First-principles data

K3CeBi3S8 (#166) was studied in DFT-HSE06, where its calculated band gap equals 2.2 eV.

Within DFT-HSE06, sodium nickel manganese sulfide (Na$_4$NiMn$_3$S$_8$) (R$\bar{3}$m) is found to have a calculated band gap of 0.0 eV.

Within DFT-HSE06, tin vanadium sulfide (SnV$_3$S$_6$) (P6$_3$22) is found to have a calculated band gap of 0.5 eV.

vanadium oxide (VO) (Pmmn) was studied in DFT-HSE06, where its calculated band gap equals 3.2 eV.

Within DFT-HSE06, Li2SrSe2 (P-3m1) is found to have a calculated band gap of 3.8 eV.

AgCN$_4$H$_4$ (P$\bar{1}$) was studied in DFT-HSE06, where its calculated band gap equals 4.1 eV.

rubidium potassium mercury oxide (RbKHgO$_2$) (I4mm) was studied in DFT-r2SCAN, where its calculated band gap equals 2.5 eV.

Within DFT-HSE06, CaPdP2O7 (Imma) is found to have a calculated band gap of 2.4 eV.